Compound	Case	Functional	Remark	Result
amorphous InGaZnO₄ quenched at 270 K/ps	O atom (bonded to 2 In, 1 Ga and 1 Zn; 3.02 Å from the defect) at an O vacancy (charge 0; the missing O was bonded to 2 In and 1 Ga; nearest metals Ga at 1.1 Å, In at 2.0 Å, In at 3.0 Å, Zn at 3.2 Å and In at 3.6 Å)	HSE06 on r2SCAN geometries	such values missed their lab check; a learned potential made the glass; includes a lasting rearrangement of the glass	¹⁷O QCC (C_Q) 2.88 MHz
In-Ga-O in the amorphous phase (In:Ga at. ratio 1:1)	O atom (bonded to 2 In and 1 Ga at 1.84 to 2.13 Å), defect-free, quenched sample 1	LAK on r2SCAN geometries	such values missed their lab check; a learned potential made the glass	¹⁷O QCC (C_Q) 5.15 MHz
amorphous phase of In-Ga-Zn-O with 4:2:3 cation stoichiometry	O atom (bonded to 1 In, 1 Ga and 1 Zn; 2.71 Å from the defect) at an O vacancy holding two H (charge 0; as two H on metals; the missing O was bonded to 3 In and 1 Zn; nearest metals Zn at 2.1 Å, In at 2.2 Å, In at 2.3 Å, In at 2.5 Å and Zn at 3.1 Å)	LAK on r2SCAN geometries	such values missed their lab check; a learned potential made the glass; the sign means little, as η is near 1	¹⁷O QCC (C_Q) -4.56 MHz
amorphous phase of In-Ga-Zn-O with 2:1:1 cation stoichiometry	O atom (bonded to 1 In, 1 Ga and 2 Zn; 3.16 Å from the defect) at an O vacancy holding one H (charge -1; as H on metal; the missing O was bonded to 1 In and 2 Ga; nearest metals Ga at 1.9 Å, In at 2.0 Å, Ga at 2.7 Å, Zn at 3.1 Å and Zn at 3.3 Å)	HSE06 on r2SCAN geometries	such values missed their lab check; a learned potential made the glass; it may ionize in a larger cell; metals trap two of the electrons, and in HSE06 such forms are almost never as stable as charge +1	¹⁷O QCC (C_Q) 2.13 MHz
amorphous phase of In-Ga-Zn-O with 4:1:1 cation stoichiometry	O atom (neighbours Ga at 1.94 Å (which has 5 O), Zn at 2.05 Å (4 O), In at 2.21 Å (5 O), In at 2.23 Å (6 O); 2.57 Å from the defect) at an O vacancy (charge +2; the missing O was bonded to 3 In and 1 Zn; nearest metals Zn at 2.1 Å, In at 2.4 Å, In at 2.7 Å, In at 2.8 Å and Ga at 3.2 Å)	r2SCAN	such values missed their lab check; a learned potential made the glass; includes a lasting rearrangement of the glass	¹⁷O QCC (C_Q) 3.39 MHz; quadrupolar asymmetry parameter ηQ 0.56
amorphous Ga₂O₃ (a-Ga₂O₃)	O atom (bonded to 3 Ga; 2.85 Å from the defect) at an O vacancy (charge 0; the missing O was bonded to 3 Ga; nearest metals Ga at 1.5 Å, Ga at 1.6 Å, Ga at 2.5 Å, Ga at 3.3 Å and Ga at 3.3 Å)	r2SCAN	such values missed their lab check; a learned potential made the glass	¹⁷O QCC (C_Q) 4.92 MHz; quadrupolar asymmetry parameter ηQ 0.46
amorphous phase of In-Ga-Zn-O with 1:1:2 cation stoichiometry	O atom (bonded to 1 In, 1 Ga and 1 Zn; to 1 In, 1 Ga and 2 Zn without the defect; 2.39 Å from the defect) at an O vacancy (charge 0; the missing O was bonded to 1 In, 1 Ga and 2 Zn; nearest metals Zn at 1.6 Å, In at 1.9 Å, Zn at 2.3 Å, Ga at 2.5 Å and Zn at 3.2 Å)	r2SCAN	such values missed their lab check; a learned potential made the glass; it may ionize in a larger cell; includes a lasting rearrangement of the glass	¹⁷O QCC (C_Q) 3.47 MHz; quadrupolar asymmetry parameter ηQ 0.64